Computed values

[r²SCAN+rVV10] non-crystalline Al₂O₃ bearing 7.2 fluorine atoms per nm², etch step *AlF + *O + HF(g) + H2O(g) → *AlF-F + *O-H + H2O(g) (HF splitting its H-F bond over AlF and O, with H2O as the proton's relay), one Al at the site, coordinated before reaction to one F (1.78 Å) and four O (1.80, 1.88, 1.88, 1.88 Å), cell area 1.11 nm² (remark: one patch of a glass that a learned potential made; one site of one small amorphous model; the saddle covers only a later part of the step; the surface is metastable, as it has a lower form): change in surface-normal dipole per cell at the TS vs. the pre-reaction surface (outward positive) = 0.33 e Å
[r²SCAN+rVV10] Si(100)(2×1) with two Cl atoms per dimer (one on each Si), etch step (*Si)2(*SiCl)SiCl + CF3(g) → (*Si)(*SiCl)SiCl(CF3) + *Si• (CF3• breaking the Si-Si back bond), 1.18 nm² slab model: change in surface-normal dipole per cell at the TS vs. the pre-reaction surface (outward positive) = 0.02 e Å, Hirshfeld charge of the reacting C in the TS = 0.23 e, outward supercell dipole with surface-bound products minus that of the starting surface = -0.08 e Å